Within PBEsol+DMFT, ordered Fe3Sn0.5Ge0.5 (space group P4/mmm) is found to have a long-time d-shell moment in the paramagnet (maximum over sites) of 2.021 μB and a max. d-shell μ_inst of 2.439 μB.

Within PBEsol+DMFT, Y3Ni2MnAl3 (space group P-62m) (biaxially strained by -1.5% in the (0001) plane) is found to have a long-time d-shell moment in the paramagnet (maximum over sites) of 2.705 μB and a max. d-shell μ_inst of 3.040 μB.

Within PBEsol+DMFT, Tl2CuCl2Br2 (space group I4/mmm) is found to have a long-time d-shell moment in the paramagnet (maximum over sites) of 0.016 μB, a max. d-shell μ_inst of 0.204 μB and a m*/m_band of 1.000.

Within PBEsol+DMFT, Ni2SnSb (space group P-6m2) (biaxially strained by +0.75% in the (11-20) plane) is found to have a long-time d-shell moment in the paramagnet (maximum over sites) of 0.053 μB, a max. d-shell μ_inst of 0.964 μB and a m*/m_band of 1.237.

Fe2Pd2Ni3 (space group C2/m) (biaxially strained by +1.6% in the (001) plane) was studied in PBEsol+DMFT, where its long-time d-shell moment in the paramagnet (maximum over sites) equals 2.628 μB and its max. d-shell μ_inst equals 2.819 μB.

Within PBEsol+DMFT, MnFe2Al4 (space group R-3m) (remark: not the ground state) is found to have a long-time d-shell moment in the paramagnet (maximum over sites) of 2.920 μB and a max. d-shell μ_inst of 3.182 μB.

Within PBEsol+DMFT, PdO2F2 (space group P-1) is found to have a long-time d-shell moment in the paramagnet (maximum over sites) of 0.034 μB and a max. d-shell μ_inst of 1.145 μB.

Within PBEsol+DMFT, BaRh3Zn2 (space group P6/mmm) ((0001) biaxial strain, ε_∥ = -3.6%, ε_⊥ = 0) is found to have a long-time d-shell moment in the paramagnet (maximum over sites) of 0.131 μB, a max. d-shell μ_inst of 1.086 μB and a m*/m_band of 1.253.